outward migration of F at the Si-terminated (111) face of C54-phase TiSi2 (axes a < b < c, the most weakly bound atom of an adsorbed layer of 10.3 F atoms/nm² (7 per cell), with the others left on the surface, from its most stable site up to 2.15 Å deep to that on the surface) was studied in r²SCAN+rVV10 on rescaled rev-vdW-DF2 geometries (remark: not checked against measurements; the clean surface is partly reconstructed; the layer reconstructs the surface, and other reconstructions may be lower; a whole plane shifted sideways, so it may depend on the slab's size; the saddle leads to a state with a displaced host atom), where its zero-point-exclusive overall barrier height equals 0.34 eV.
An O atom (bonded to 1 In, 2 Ga and 1 Zn; 3.08 Å from the defect) at an O vacancy holding one H (charge +1; as H on metal; the missing O was bonded to 1 In and 2 Zn; nearest metals Zn at 1.8 Å, In at 2.0 Å, Zn at 2.8 Å, Zn at 2.9 Å and Zn at 3.0 Å) in amorphous In-Ga-Zn-O (In:Ga:Zn = 1:1:2) was studied in HSE06 on r²SCAN geometries (remark: such values missed their lab check; a learned potential made the glass), where its ¹⁷O C_Q equals 3.55 MHz.
A B atom (bonded to 3 H, and to 3 Rh of the surface) of intact adsorbed BH3 on bare Rh(111) (coverage 1.01 per nm²) was studied in r²SCAN ΔSCF on r²SCAN+rVV10 geometries (remark: its lab check passed, but had no case like this), where its binding energy of the B 1s photoemission line (zero at the Fermi level, calibrated using one measured line) equals 188.83 eV.
the Ge(OH)3⁺ + Cl + 2e⁻ channel in electron ionization of gaseous GeCl(OH)3 was studied in ωB97M-V//ωB97X-D3(BJ) (remark: not checked against measurements), where its thermodynamic energy threshold E_thr at 0 K equals 11.78 eV.
Shear displacement of 1/3[-12-10] across the (10-10) slip plane in AlN (space group P6_3mc, no. 186) (glide-plane interlayer distance 1.82 Å, stretched 3% perpendicular to the slip plane, enthalpy at that constant normal stress) was studied in PBEsol on r²SCAN geometries (remark: not checked against measurements), where its unstable SFE with out-of-plane relaxation only equals 2260 mJ/m².
transfer of one H atom from adsorbed cyclo[CH2CH2CH2CHCH] to the surface, giving cyclo[CH2CH2CHCHCH]*, on the aluminum-terminated (110) facet of Al3Ti was studied in harmonic transition-state theory on r²SCAN+rVV10//rev-vdW-DF2 (remark: the same calculation in rev-vdW-DF2 missed its lab check on barriers), where its log10 of the forward rate coefficient in s⁻¹ at 200 °C equals 1.6, its log10 of the forward rate coefficient in s⁻¹ at 300 °C equals 3.4, its log10 of the forward rate coefficient in s⁻¹ at 400 °C equals 4.7 and its log10 of the reaction probability per incident gas molecule at 300 °C equals -8.2.
Within r²SCAN+rVV10, initially bare Ru(0001), after adsorbing 15.9 S per nm² (0.76 nm² cell) (remark: a rebuilt layer, which a real surface needn't reach) is found to have a no. of broken back bonds (whole cell) of 23.
Ruddlesden-Popper-type Sr5Ti4O13 (stress-free, space group Ccce, the ideal Ruddlesden-Popper cell's axes a ≤ b) was studied in PBEsol on r²SCAN+rVV10 geometries (remark: this method missed its lab check), where its a-axis high-frequency permittivity ε∞ equals 5.88, its ε^∞_bb equals 5.88 and its optical-frequency dielectric constant for E ∥ c equals 5.67.
Within optB88-vdW//rev-vdW-DF2, the reaction SiIN(C(CH3)(NCH3))(CH3)* → Me-amd* + SiI* on Ni/Si-terminated NiSi(111) (Me-amd: N,N'-dimethylacetamidinate) (remark: not checked against measurements) is found to have a ΔE_rxn (species adsorbed separately) of -0.82 eV.
Al2Lu (space group Fd-3m, no. 227) (off-stoichiometric, +0.2 at.% Lu) was studied in RPBE + dilute-defect thermodynamics (remark: the same calculation in r2SCAN missed its lab check on diffusion in compounds), where its effective activation energy for Al vacancy-mediated diffusion at 300 °C (formation + migration) equals 1.67 eV, its effective activation energy for Lu vacancy-mediated diffusion at 300 °C (formation + migration) equals 3.46 eV, its Ea = E_f + Em for diffusion mediated by Al antisite-vacancy pairs at 300 °C, effective value equals 6.86 eV, its Ea = E_f + Em for diffusion mediated by Lu antisite-vacancy pairs at 300 °C, effective value equals 1.72 eV, its effective Ea of diffusion by the divacancy mechanism at 300 °C, sum of formation and migration energies equals 4.13 eV and its Q_eff (300 °C, Al interstitial, formation + migration) equals 4.36 eV.
surface decomposition of CH3CC* to CH2CC* + H* on the Si termination of NiSi2(111) was studied in harmonic transition-state theory on optB88-vdW//rev-vdW-DF2 (remark: the same calculation in rev-vdW-DF2 missed its lab check on barriers), where its log10 of the forward rate coefficient in s⁻¹ at 200 °C equals 0.7, its log10 of the forward rate coefficient in s⁻¹ at 300 °C equals 2.7, its log10 of the forward rate coefficient in s⁻¹ at 400 °C equals 4.1 and its log10 kb (s⁻¹ per site, unit coverages) at 300 °C equals 3.8.
A Ga atom (neighbours O at 1.81, 1.88, 1.90 and 1.91 Å; H at 2.17 Å; nearest metal Ga at 2.90 Å; 2.17 Å from the defect) at interstitial H (charge 0; as H on metal; nearest metals Ga at 2.1 Å, Ga at 2.2 Å, Ga at 2.9 Å, Ga at 2.9 Å and In at 3.1 Å) in amorphous In-Ga-O with In:Ga = 1:5 was studied in DFT-r2SCAN (remark: a learned potential made the glass; the structure isn't a minimum in HSE06; this form is never the stable one in HSE06), where its s-projected atomic spin population (PAW sphere) equals -0.005 electrons, its p-projected spin density integrated over the atomic PAW sphere equals -0.003 electrons and its d spin density integrated over the atom's PAW sphere equals 0.009 electrons.